Calculated properties

r²SCAN gives Nb2InB (space group P63/mmc, no. 194) a root mean square Fermi velocity of 4.84 10⁵ m/s, an unscreened plasma frequency along a of 3.00 eV, a b-axis plasma frequency of 3.00 eV and an ωp (E ∥ c) of 3.03 eV.